{"formula": "CSi", "sg": "P63mc", "case": "substitutional Nb on the Si site at the C core of the vacancy Frank partial, 4H polytype, b = 1/4[0001], ξ along ⟨11-20⟩, faulted (0001) plane, lowest-energy core among those searched, 12.3 Å line length per defect", "xc": "r²SCAN", "nearest-neighbour distance of Nb in the bulk, charge state +1 [Å]": 2.02, "q_Löwdin(Nb), bulk, defect charge +1 [e]": 1.23}